HSE gives the (0001) surface plane of CoPt2Al4 (space group R-3m, no. 166) (13.5 Å film) a theoretical bandgap energy of 0.00 eV. HSE gives the (100) surface of SrPdP (space group I41md) (10.5 Å film) a theoretical bandgap energy of 0.00 eV. PBEsol+DMFT gives the (110) surface plane of Hf4TiN5 (space group I4/m, no. 87) (10.0 Å film) a theoretical bandgap energy of 0.00 eV. DFT-LDA gives the (001) surface of Ti2NiAs (space group P21/m) (13.1 Å film) a theoretical bandgap energy of 0.00 eV.